[PBEsol + non-self-consistent spin-orbit coupling on rescaled r2SCAN geometries] molybdenum phosphide (MoP) (P-6m2, no. 187), free-standing (0001) nanofilm (thickness 1.43 nm), thickness 9 atomic layers, two Mo-terminated surfaces, T = 300 K, I ∥ [1-100] (remark: not checked against measurements): conductance per unit width in the ballistic limit = 11.0 G₀/nm, ballistic conductance per unit area = 0.601 ×10¹⁵ S/m², per-area ballistic conductance ratio (G/A)/(G/A)_bulk = 0.970, conductivity ratio σ/σ_bulk assuming equal, constant relaxation times = 0.563
[LDA] wurtzite GaN with Gd on 16.7% of the cation sites, (0001) film at -2% biaxial strain, one quasi-random Ga40Gd8N48 cell (remark: the same calculation in HSE06 missed its lab check; 4f levels left out): computed band gap E_g (counting any defect levels) = 1.98 eV
[r2SCAN on r2SCAN+rVV10 geometries] hydrogen-passivated Si(111) surface with one H per outermost Si atom, surface Si atom (bonded to 3 Si, and to F of the adsorbate; level with the adsorbate-free surface's top heavy atom; one of 2 alike) beside reacted ClF3 (split into ClF (with no bond to the surface) and 2 × F (on Si)), at a coverage of 0.87/nm² (remark: other products may be lower): Bader atomic charge q(Si) in the electronic ground state = 0.75 e, Bader atomic charge q(Si) in the core-hole final state, hole charge counted = -0.33 e
[PBEsol on rescaled r2SCAN geometries] copper (Cu) (Fm-3m, no. 225), bound vacancy–nitrogen pair, N in 5-fold Cu coordination (remark: not checked against measurements): vacancy trapping energy of interstitial nitrogen neglecting zero-point energy (positive when trapping is favorable) = 0.39 eV, trapping energy of interstitial nitrogen at the vacancy (positive if trapping is favourable, including r2SCAN zero-point energy) = 0.40 eV